First-principles data

## (111) surface of germanium covered by hydrogen atoms, band of the bend of GeH bonded to three Ge (2 modes per cell) at the reacting site before the step AsH3(g) + H* → AsH2* + H2(g) (at a surface Ge atom), in-plane cell area of 1.2 nm²
rev-vdW-DF2 results
remark: not checked against measurements
infrared intensity per cell for polarization perpendicular to the surface: 0.0 km/mol